Task: estimate the r2SCAN+SOC result for p-type conduction in filled skutterudite ThRu4P12 (remark: The undoped crystal's own electrons and holes change the coefficient by 10 μV/K or more up to 10¹⁸ per cm³ at 300 K, up to 10¹⁹ at 600 K and up to 10²⁰ at 900 K, and the second set's often at heavier doping and lower temperature too. Those values hang on the gap, and on giving electrons and holes the same relaxation time. r2SCAN usually makes a gap too narrow. HSE06 gives these bands a gap of 0.37 eV).
Answer: highest power factor over relaxation time (300 K) 2.0 ×10¹⁰ W/(m K² s), highest power factor over relaxation time (600 K) 5.2 ×10¹⁰ W/(m K² s) and highest power factor over relaxation time (900 K) 8.5 ×10¹⁰ W/(m K² s)

Task: estimate the r2SCAN+SOC result for electrons in KSn2(PO4)3 (R-3).
Answer: highest power factor over relaxation time (300 K) 3.0 ×10¹⁰ W/(m K² s), highest power factor over relaxation time (600 K) 8.3 ×10¹⁰ W/(m K² s) and highest power factor over relaxation time (900 K) 15 ×10¹⁰ W/(m K² s)

Q: What does r2SCAN+SOC give for conduction-band electrons in beta-ZnC2O4?
A: The highest power factor over relaxation time (300 K) is 23 ×10¹⁰ W/(m K² s), the highest power factor over relaxation time (600 K) is 35 ×10¹⁰ W/(m K² s) and the highest power factor over relaxation time (900 K) is 37 ×10¹⁰ W/(m K² s).

Task: estimate the r2SCAN+SOC result for electrons in BaAuSe3 (P21/m) (remark: The undoped crystal's own electrons and holes change the coefficient by 10 μV/K or more up to 10²¹ per cm³ at 300 K, up to 10²¹ at 600 K and up to 10²¹ at 900 K, and the second set's often at heavier doping and lower temperature too. Those values, of which some even have their sign reversed, hang on the overlap, and on giving electrons and holes the same relaxation time. r2SCAN can close a real gap. HSE06 gives these bands no gap).
Answer: highest power factor over relaxation time (300 K) 0.0024 ×10¹⁰ W/(m K² s)

Q: What does HSE06+SOC give for p-type conduction in trigonal YOF?
A: The highest power factor over relaxation time (300 K) is 18 ×10¹⁰ W/(m K² s), the highest power factor over relaxation time (600 K) is 32 ×10¹⁰ W/(m K² s) and the highest power factor over relaxation time (900 K) is 36 ×10¹⁰ W/(m K² s).

Task: estimate the r2SCAN+SOC result for p-type conduction in Sr3ZnTa2O9 (P-3m1).
Answer: highest power factor over relaxation time (300 K) 51 ×10¹⁰ W/(m K² s), highest power factor over relaxation time (600 K) 95 ×10¹⁰ W/(m K² s) and highest power factor over relaxation time (900 K) 110 ×10¹⁰ W/(m K² s)

Q: What does HSE06+SOC give for conduction-band electrons in Ca3GaN3 (P6_3/m)?
A: The highest power factor over relaxation time (300 K) is 2.1 ×10¹⁰ W/(m K² s), the highest power factor over relaxation time (600 K) is 5.9 ×10¹⁰ W/(m K² s) and the highest power factor over relaxation time (900 K) is 10 ×10¹⁰ W/(m K² s).

Q: What does r2SCAN+SOC give for conduction-band electrons in BaSn2O2(OH)2 (P2_1/m)?
A: The highest power factor over relaxation time (300 K) is 8.3 ×10¹⁰ W/(m K² s), the highest power factor over relaxation time (600 K) is 25 ×10¹⁰ W/(m K² s) and the highest power factor over relaxation time (900 K) is 44 ×10¹⁰ W/(m K² s).

Task: estimate the r2SCAN+SOC result for holes in Ca3SeS2 (P-3m1).
Answer: highest power factor over relaxation time (with a coefficient of at least 100 microvolt per K, 300 K) 4.5 ×10¹⁰ W/(m K² s)

Task: estimate the r2SCAN+SOC result for holes in Hf2ZrPd4Sb4 (I-42m) (remark: The undoped crystal's own electrons and holes change the coefficient by 10 μV/K or more up to 10¹⁹ per cm³ at 900 K, and the second set's often at heavier doping and lower temperature too. Those values hang on the gap, and on giving electrons and holes the same relaxation time. HSE06 gives these bands a gap of 0.93 eV).
Answer: highest power factor over relaxation time (300 K) 22 ×10¹⁰ W/(m K² s), highest power factor over relaxation time (600 K) 51 ×10¹⁰ W/(m K² s) and highest power factor over relaxation time (900 K) 71 ×10¹⁰ W/(m K² s)

Q: What does r2SCAN+SOC give for electrons in h-MgO (P63/mmc)?
A: The highest power factor over relaxation time (300 K) is 2.5 ×10¹⁰ W/(m K² s), the highest power factor over relaxation time (600 K) is 7.1 ×10¹⁰ W/(m K² s) and the highest power factor over relaxation time (900 K) is 13 ×10¹⁰ W/(m K² s).

Task: estimate the HSE06+SOC result for holes in Tl2HgGeTe4 (I-42m).
Answer: highest power factor over relaxation time (300 K) 3.6 ×10¹⁰ W/(m K² s), highest power factor over relaxation time (600 K) 10 ×10¹⁰ W/(m K² s) and highest power factor over relaxation time (900 K) 18 ×10¹⁰ W/(m K² s)